compound & case & theory & remark & Arrhenius activation energy of molecular desorption (250 °C) [eV] & log10 of the rate constant of molecular desorption in s⁻¹ (150 °C) & log10 of the rate constant of molecular desorption in s⁻¹ (250 °C) & log10 of the rate constant of molecular desorption in s⁻¹ (350 °C) \\
\hline
amorphous HfO₂ surface with an OH density of 6.7 nm⁻² & trichloro(cyclopentadienyl)hafnium adsorbed on a full inhibitor layer of acetic acid (bound by AcOH + OH* → C2H3O2* + H2O; 6.7 per nm²), lateral cell area: 1.19 nm² & transition-state theory on rev-vdW-DF2//r2SCAN+rVV10 & not checked against measurements; one patch of a glass that a learned potential made; with estimated vibrations & 0.89 & 9.2 & 11.2 & 12.6 \\